Simulation summary

| Compound | Case | Method | Remark | Result |
|---|---|---|---|---|
| dehydrated a-SiO₂ (strained, exposed Si sites, 1.4 free OH nm⁻²) | C atom (in C9H24N3Zr; bonded to 2 H, N and C; C-N 1.47 Å, C-C 1.53 Å) of reacted Zr(NEtMe)4 (split into C9H24N3Zr (on O and Si) and C3H8N (on Si)), 0.69 nm⁻² coverage | PBEsol ΔSCF on r2SCAN+rVV10 geometries | its lab check passed, but had no case like this; one small patch, and a learned potential made the glass; the surface is metastable, as it has a lower form; other products may be lower | E_B(C 1s) (adsorbate-free surface E_vac = 0, calibrated to one experimental line) 290.40 eV |
| bare NiSi(010), in the setting Pnma, whose b is the shortest axis | C atom (in CO; bonded to O, and to Ni of the surface) of reacted Mo(CO)6 (split into C5MoO5 (on Ni and Si) and CO (on Ni)), coverage 0.89 per nm² | PBEsol ΔSCF on r2SCAN+rVV10 geometries | its lab check passed, but had no case like this; the thin slab distorts; the surface is metastable, as it has a lower form; other products may be lower | C 1s BE (vs. E_F, one-point calibration to experiment) 286.33 eV |
| bare (110)-oriented molybdenum surface | C atom (bonded to 3 H and C) of intact adsorbed acetic acid, 0.89 nm⁻² coverage | RPBE ΔSCF on r2SCAN+rVV10 geometries | - | C 1s BE (vs. E_F, one-point calibration to experiment) 285.14 eV |
| bare RuAl(110) | C atom (bonded to 2 H, C and S) of intact adsorbed BuSH, coverage 1.00 per nm² | r2SCAN ΔSCF on r2SCAN+rVV10 geometries | its lab check passed, but had no case like this; at best metastable, as a reacted form is lower | C 1s BE (vs. E_F, one-point calibration to experiment) 284.99 eV |
| bare Ru(0001) | C atom (bonded to H, N and 2 C; C-N 1.44 Å, C-C 1.52 Å) of intact adsorbed SiH3(NiPr2), coverage 0.99 per nm² | RPBE ΔSCF on r2SCAN+rVV10 geometries | its lab check passed, but had no case like this; at best metastable, as a reacted form is lower | C 1s BE (vs. E_F, one-point calibration to experiment) 285.31 eV |
| amorphous Al₂O₃ with 7.2 OH groups/nm² | C atom (bonded to H, 2 C and Ru; one of 5 alike) of intact adsorbed RuCpEt(CO)2, 0.90 nm⁻² coverage | r2SCAN ΔSCF on r2SCAN+rVV10 geometries | its lab check passed, but had no case like this; one small patch, and a learned potential made the glass; the surface is metastable, as it has a lower form | E_B(C 1s) (adsorbate-free surface E_vac = 0, calibrated to one experimental line) 290.30 eV |
| clean monoclinic HfO₂(1̄11) slab | C atom (bonded to 3 H and C; one of 2 alike) of intact adsorbed ZnEt2, 0.76 nm⁻² coverage | r2SCAN ΔSCF on r2SCAN+rVV10 geometries | its lab check passed, but had no case like this | E_B(C 1s) (adsorbate-free surface E_vac = 0, calibrated to one experimental line) 289.79 eV |
| pristine NiAl(110) | C atom (in C3NiO3; bonded to O and Ni, and to Ni of the surface; one of 2 alike) of reacted Ni(CO)4 (split into C3NiO3 (on Al and Ni) and CO (on Ni)), 1.08 nm⁻² coverage | r2SCAN ΔSCF on r2SCAN+rVV10 geometries | its lab check passed, but had no case like this; other products may be lower | C 1s BE (vs. E_F, one-point calibration to experiment) 285.82 eV |